Crystal & System & Theory & Remark & Result \\
\hline
diamond (C) & oxygen at a substitutional site, total spin moment of 1 μB in the -1 charge state and 0 μB in the -2 charge state & hybrid DFT (HSE06) & such values missed their lab check & emission FWHM at 0 K for hole capture in charge state -2 0.15 eV \\
transition state of the gas-phase ligand exchange Ru(C2H5)Cp(CO)2 + SiH2I2 → RuCpI(CO)2 + SiH2ICH2CH3 & on the singlet surface & ωB97X-D3(BJ) & - & r_Ru–C (breaking bond) 2.49 Å; breaking-bond Ru-C MBO 0.42; r_Si–I (breaking bond) 2.69 Å; breaking-bond Si-I MBO 0.74; distance between the Ru and I atoms of the bond being made 4.01 Å; Mayer bond order of the developing ruthenium–iodine bond 0.06 \\